DFT results

(100) CoCu surface [C2/m], 16.2-Å-thick slab by DFT (LDA) → N(E) within ~0.2 eV of E_F 0.943 states/eV per atom, near-E_F spin polarization -60.22 %, maximum spin magnetic moment on a single atom 1.561 Bohr magnetons
NbMoS₄ [Cm], atomically thin sheet, 2-layer slab by vdW-DF-C09 → N(E) within ~0.2 eV of E_F 0.504 states/eV per atom
IrSi, (100)-oriented film, ca. 8 Å thick, outermost silicon exchanged for carbon by optB86b-vdW (remark: doubtful) → N(E) within ~0.2 eV of E_F 0.414 states/eV per atom
BaCaSi4 [C2221], (110) surface, 13.0 Å film by BLYP → N(E) within ~0.2 eV of E_F 0.304 states/eV per atom
(010) Na₆ZnGe₂ surface [C2/m], 5.2-Å-thick slab by PBEsol+D3(BJ) → N(E) within ~0.2 eV of E_F 0.247 states/eV per atom
TiSnTe4 [Imma], (110) surface, 5.7 Å film by AM05 → N(E) within ~0.2 eV of E_F 0.361 states/eV per atom
TiWAgCu2 [I4mm], (110) surface, 7.7 Å film by DFT-PBEsol → N(E) within ~0.2 eV of E_F 0.947 states/eV per atom
NbHfSe₂Te₂ [P2/m], atomically thin sheet, 2-layer slab by DFT (LDA) → N(E) within ~0.2 eV of E_F 0.559 states/eV per atom
(010) NiZnS₄ surface [P2₁/c], 5.7-Å-thick slab by DFT-PBEsol → N(E) within ~0.2 eV of E_F 0.676 states/eV per atom
(112̄0) ZrTi₂C surface [P6₃/mmc], 4.5-Å-thick slab by PW91 → N(E) within ~0.2 eV of E_F 1.067 states/eV per atom
rhombohedral Bi [R-3m], (10-11) surface, 11.3 Å film by DFT-PBE (remark: doubtful) → N(E) within ~0.2 eV of E_F 0.184 states/eV per atom
Zr₂SSe₂Te [Pm] by PBE+D3(BJ) (remark: doubtful) → N(E) within ~0.2 eV of E_F 0.143 states/eV per atom
(100) ThGaSi surface [I4̄m2], 6.2-Å-thick slab by r²SCAN+D3(BJ)-ATM → N(E) within ~0.2 eV of E_F 0.538 states/eV per atom
TaNb₂N₃, (101̄0)-oriented film, thickness ≈ 7 Å, indexed as {11-20} in the underlying hexagonal cell, As substituted for the outermost N by DFT-PBEsol → N(E) within ~0.2 eV of E_F 0.534 states/eV per atom
(100) C54-TiSi₂ surface, 4.8-Å-thick slab by DFT-PBE → N(E) within ~0.2 eV of E_F 0.636 states/eV per atom
(010) Nb₂AsP surface [Imm2], 8.5-Å-thick slab by DFT-PBEsol → N(E) within ~0.2 eV of E_F 0.721 states/eV per atom